{"formula": "FeO2F2", "sg": "P-1, triclinic", "xc": "r2SCAN+U+rVV10", "hole effective mass along b [m₀]": 14}
{"formula": "GaAuIrLa2", "sg": "P2_1/m, monoclinic", "xc": "r²SCAN", "modulus of the gold nuclear quadrupole coupling e²Qq/h [MHz]": 284, "highest Au NQR frequency [MHz]": 142}
{"formula": "monoclinic AlNbO4", "sg": "C2/m", "case": "Nb on Al's site", "xc": "r2SCAN with HSE06 band edges", "remark": "further charges may be stable", "PL FWHM (300 K, hole capture, initial charge +1) [eV]": 0.57}
{"formula": "CsNa2Be6B5O15", "sg": "C2, monoclinic", "case": "at T = 300 K", "xc": "r²SCAN", "κ_lat (a axis) [W m⁻¹ K⁻¹]": 1.6}
{"formula": "Nb6FeRu", "sg": "I4/mmm", "xc": "r2SCAN+SOC", "m_orb(Fe) for M ∥ c [μB]": 0.050, "iron orbital moment m_orb for S ∥ a [μB]": 0.055, "ruthenium orbital moment m_orb for S ∥ a [μB]": 0.009}
{"formula": "Sm2BaSe4", "sg": "Pnma, orthorhombic", "xc": "r2SCAN+rVV10 and r2SCAN", "h⁺ polaron eff. mass [m₀]": 1.3}
{"formula": "FeAgO4", "sg": "P-1, triclinic", "xc": "HSE06", "largest sphere-integrated Fe moment magnitude [μB]": 3.19, "largest sphere-integrated O moment magnitude [μB]": 0.42, "largest sphere-integrated Ag moment magnitude [μB]": 0.28}
{"formula": "laurionite-type BaOHCl", "case": "conduction electrons", "xc": "HSE06+SOC", "maximum S²σ/τ at room temperature for abs(S) ≥ 100 μV/K [×10¹⁰ W/(m K² s)]": 3.1, "maximum S²σ/τ at 600 K for abs(S) ≥ 100 μV/K [×10¹⁰ W/(m K² s)]": 11}
{"formula": "rhombohedral AlBiO3", "sg": "R3c, rhombohedral", "xc": "r²SCAN", "average linear thermal expansion coefficient at room temperature [10⁻⁶/K]": 7.6, "linear thermal expansivity α averaged over the range 300–1000 K [10⁻⁶/K]": 8.8, "fully quasi-harmonic thermal expansion coefficient at room temperature [10⁻⁶/K]": 8.0, "mode-averaged Grüneisen parameter ⟨γ⟩ at room temperature": 1.01, "(∂P/∂T)_V at room temperature [MPa/K]": 2.9, "ΔVZP/V_static [% of volume]": 0.62}
{"formula": "V(PO4)F", "sg": "C2/c", "xc": "r2SCAN+U", "vibrational entropy at 50 K [J/(mol K)]": 4.9}
{"formula": "In2Sn", "sg": "C2/m", "xc": "r²SCAN", "hull distance [meV atom⁻¹]": 62}
{"formula": "VCoRhZn", "sg": "P4mm", "xc": "r2SCAN+SOC", "magnetocrystalline anisotropy K [MJ/m³]": 0.27, "magnetic anisotropy energy (MAE) [meV per magnetic atom]": 0.087}
{"formula": "Tb3WO9B", "sg": "P6_3, hexagonal", "case": "missing W atom, at the chemical potential limit most favorable to the defect", "xc": "r2SCAN with HSE06 band edges", "remark": "further charges may be stable", "formation energy E_f of the defect with charge +4 for a Fermi level at the top of the valence band [eV]": 1.47, "formation energy E_f of the defect with charge +3 for a Fermi level at the top of the valence band [eV]": 2.10, "formation energy E_f of the defect with charge +2 for a Fermi level at the top of the valence band [eV]": 4.18, "formation energy E_f of the defect with charge +1 for a Fermi level at the top of the valence band [eV]": 5.67, "formation energy E_f of the defect with charge 0 for a Fermi level at the top of the valence band [eV]": 7.33, "formation energy E_f of the defect with charge -1 for a Fermi level at the top of the valence band [eV]": 9.21}
{"formula": "Fe4MgP12", "sg": "Im-3, cubic", "xc": "r²SCAN", "Curie temperature TC [K]": 87, "magnetic transition temperature (MFA) [K]": 96, "θCW [K]": 96, "spin-wave stiffness coefficient [meV Å²]": 1010, "exchange stiffness parameter [pJ/m]": 2.8}
{"formula": "Co6CaP4", "sg": "P-6m2, hexagonal", "xc": "r2SCAN+SOC", "magnetocrystalline anisotropy K [MJ/m³]": 0.053, "magnetic anisotropy energy (MAE) [meV per magnetic atom]": 0.0071}
{"formula": "rhombohedral BaTiO3", "sg": "R3m", "case": "Co on Ba's site", "xc": "r2SCAN with HSE06 band edges", "classical barrier for nonradiative electron capture in the +1 charge state [eV]": 0.48, "PL band maximum ħω_max for radiative capture of a CBM electron in charge state +1 [eV]": 1.34}
{"formula": "Pm-3m PbTiO3(100) on Pm-3m KMgH3(100)", "xc": "r2SCAN+rVV10 with HSE06 band edges", "band offset VBM(film) − VBM(substrate) [eV]": -0.50, "band offset CBM(film) − CBM(substrate) [eV]": -1.42}
{"formula": "Ba3BO3P", "sg": "P6_3/mmc, hexagonal", "case": "N atom occupying an O lattice site", "xc": "r2SCAN with HSE06 band edges", "remark": "further charges may be stable", "classical barrier for nonradiative electron capture in the 0 charge state [eV]": 0.46}
{"formula": "TiNb3O6", "sg": "R-3", "case": "Cl on O's site, site 18f at 0.08 0.24 0.17", "xc": "r2SCAN with HSE06 band edges", "donor ionization energy (0/+) [eV]": 0.07}
{"formula": "trigonal SiO2(01-11) grown on SrTe(100)", "xc": "r2SCAN+rVV10", "interfacial work of separation [J/m^2]": 0.52, "interface dipole [eV]": 0.62}
{"formula": "AuRb6Br5", "sg": "C2/m, monoclinic", "xc": "r2SCAN+rVV10", "principal EFG component Vzz at the Au site [×10²¹ V/m²]": -0.042, "EFG asymmetry parameter η at the Au site": 0.31, "modulus of the gold nuclear quadrupole coupling e²Qq/h [MHz]": 0.558, "highest Au NQR frequency [MHz]": 0.284}
{"formula": "BiI2Br", "sg": "C2/m, monoclinic", "xc": "r2SCAN+rVV10", "square root of the a-axis mean-square displacement of Bi at 298 K [Å]": 0.147, "RMS atomic displacement (Bi, b axis, 298 K) [Å]": 0.142, "root-mean-square displacement of bismuth along the c axis at 298 K [Å]": 0.155, "square root of the a-axis mean-square displacement of I at 298 K [Å]": 0.167, "RMS atomic displacement (I, b axis, 298 K) [Å]": 0.183, "root-mean-square displacement of iodine along the c axis at 298 K [Å]": 0.152}
{"formula": "MnTl2SiS4", "sg": "P-1, triclinic", "xc": "r2SCAN+rVV10", "hull distance [meV atom⁻¹]": 25, "cohesive energy [eV atom⁻¹]": 3.93, "mass density [g/cm^3]": 5.14, "ΔEf with SOC [eV atom⁻¹]": -0.730}
{"formula": "AgSr5", "sg": "C2/m, monoclinic", "xc": "r²SCAN", "net magnetization [μB/atom]": 0.0}
{"formula": "triclinic W2La2O9", "case": "O self-interstitial", "xc": "r2SCAN with HSE06 band edges", "unpaired electron count at charge +4": 2}
{"formula": "NiZnP4O12", "sg": "C2/c, monoclinic", "case": "at T = 600 K", "xc": "r2SCAN+U", "lattice component of thermal conductivity (κl) [W m⁻¹ K⁻¹]": 1.5, "lattice contribution to thermal conductivity in the isotopically pure limit [W m⁻¹ K⁻¹]": 1.5, "κ_lat (grain size 100 nm) [W m⁻¹ K⁻¹]": 1.4, "thermal diffusivity of the lattice [mm²/s]": 0.50, "heat-capacity-weighted anharmonic linewidth-to-frequency ratio in percent": 4.1}
{"formula": "In2AuPd3Ca2", "sg": "P3m1, trigonal", "case": "197Au nuclear gamma resonance (NGR) spectrum", "xc": "r²SCAN", "quadrupole splitting ΔEQ of Au [mm/s]": -0.22, "principal EFG component Vzz at the Au site [×10²¹ V/m²]": -2.11, "EFG asymmetry parameter η at the Au site": 0.00}
{"formula": "SnSiP3", "sg": "Pnma, orthorhombic", "case": "mobile holes (h⁺)", "xc": "r2SCAN+SOC", "remark": "The undoped crystal's own electrons and holes change the coefficient by 10 μV/K or more up to 10²¹ per cm³ at 300 K, up to 10²¹ at 600 K and up to 10²¹ at 900 K, and the second set's often at heavier doping and lower temperature too. Those values, of which some even have their sign reversed, hang on the overlap, and on giving electrons and holes the same relaxation time. r2SCAN can close a real gap. HSE06 gives these bands no gap", "thermopower S with 1e+18 carriers/cm³ at 900 K [μV K⁻¹]": -3, "thermopower S with 1e+19 carriers/cm³ at 900 K [μV K⁻¹]": -3}
{"formula": "IrZr2Ge2", "sg": "C2/m, monoclinic", "xc": "r²SCAN", "principal EFG component Vzz at the Ir site [×10²¹ V/m²]": 13.8, "EFG asymmetry parameter η at the Ir site": 0.67, "modulus of the iridium nuclear quadrupole coupling e²Qq/h [MHz]": 272, "highest Ir NQR frequency [MHz]": 146}
{"formula": "CaGa2S4", "sg": "Cccm", "case": "electrons", "xc": "r2SCAN+SOC", "thermopower S with 1e+21 carriers/cm³ at room temperature [μV K⁻¹]": -37}
{"formula": "Bi2Te3/SnS2 vdW heterojunction", "xc": "HSE06 with a spin-orbit shift", "calculated Eg(bottom layer) [eV]": 2.457, "calculated Eg(top layer) [eV]": 0.439}
{"formula": "AlLaTeO6", "sg": "P-31c, trigonal", "case": "mobile holes (h⁺)", "xc": "HSE06+SOC", "maximum power factor divided by relaxation time at room temperature [×10¹⁰ W/(m K² s)]": 21, "maximum power factor divided by relaxation time at 600 K [×10¹⁰ W/(m K² s)]": 28, "maximum power factor divided by relaxation time at 900 K [×10¹⁰ W/(m K² s)]": 30}